Ag2SrGeSi in I4mm by HSE (remark: doubtful: it includes the strain energy of another functional's geometry) → ΔHf -0.30 eV per atom
CuRuMo2 in P4mm by r2SCAN+D3(BJ)-ATM → ΔHf 0.23 eV per atom
Au2Ni in I4/mmm by HSE → ΔHf 0.13 eV per atom
CoZr2Si2 in Immm by r²SCAN → ΔHf -0.87 eV per atom
ordered Sn0.3Si0.7 in Imm2 by GGA-PBEsol → ΔHf 0.12 eV per atom
TiPS in P4/nmm by HSE (remark: doubtful: it includes the strain energy of another functional's geometry) → ΔHf -1.07 eV per atom
InLiTe2 in R-3m by rSCAN (remark: doubtful: it includes the strain energy of another functional's geometry) → ΔHf -0.65 eV per atom
ZrHf2SeTe5 in P3m1 by r2SCAN+D3(BJ) → ΔHf -1.10 eV per atom
BeLi2SiTe4 in I-4 by r²SCAN → ΔHf -0.61 eV per atom
ZnHg6S2Se5 in R3m by vdW-DF2 → ΔHf -0.11 eV per atom
LuNaAs2O6 in R3 by GGA-PBEsol → ΔHf -1.87 eV per atom
ZrBi2SrO6 in R3 by AM05 → ΔHf -2.17 eV per atom